With SevenNet-0 (machine-learned potential), we obtain for KNaAuAsO4 (I-4) a V/N of 16.3 Å3/atom. Calculations on K2ScInO4 (P2/m) with DFT-HSE06 yield a lattice parameter a of 5.657 Å, a lattice parameter b of 3.256 Å and a cell length c of 6.415 Å. With DFT-PBEsol, we obtain for ordered Ga0.5Al0.5As0.5Sb0.5(010) surface (Pmc2_1) (d_slab = 7.2 Å) a conduction band minimum below the vacuum level of 4.21 eV. With DFT-PBEsol, we obtain for Sr2AgCuO4 (P4/mmm) a stiffness matrix element C44 of 39.76 GPa, a Poisson's ratio ν_H in the Hill approximation of 0.271, a polycrystalline P-wave velocity of 5.596 km/s, a transverse acoustic velocity v_T in polycrystalline form of 3.136 km/s and a Debye temperature (elastic) of 433.5 K. With HISS, we obtain for SrAgTeF (P4/nmm) a computed energy band gap of 2.58 eV. With DFT-PBEsol, we obtain for the (110) surface of MgPtIn (I4mm) (14.7 Å film) an E_vac − E_F of 4.26 eV. Calculations on the (110) surface of In2PSb (I-42d) (4.4 Å film) with DFT-r2SCAN yield a VBM depth below vacuum of 5.29 eV. Calculations on a neutral Nb-on-V antisite in VNbO4 (P-6m2) (24-atom cell, from the pure elements) with DFT (LDA) (remark: doubtful: it includes the strain energy of another functional's geometry) yield a formation energy E_f of -1.35 eV. With DFT-r2SCAN, we obtain for monazite-type SrSeO4(001) surface (d_slab = 6.9 Å) a conduction band minimum below the vacuum level of 3.26 eV. Calculations on a neutral phosphorus self-interstitial in K2NaInP2 (C2/c) (24 atoms per supercell) with DFT-HSE06 (remark: doubtful: the moment doesn't fit the electron count, so bands are partly filled on this k-mesh) yield a computed maximum gap around the Fermi energy of 0.377 eV, a computed energy gap between occupied and unoccupied states of 0.000 eV, a net spin magnetic moment per cell of 0.500 μ_B and a maximum site-projected spin moment of 0.092 μ_B. Calculations on an antimony atom occupying a tellurium lattice site (next to 3 Cd and 1 Zn) in Cd5ZnTe6 (I222) (site fraction 1/12) with DFT-PBEsol yield a ΔE_sub of 1.26 eV. Calculations on a nitrogen atom occupying an oxygen lattice site (site 1 of 2) in CaNi4O8 (R-3m) (site fraction 1/16) with DFT-r2SCAN yield a computed energy gap between occupied and unoccupied states of 0.000 eV.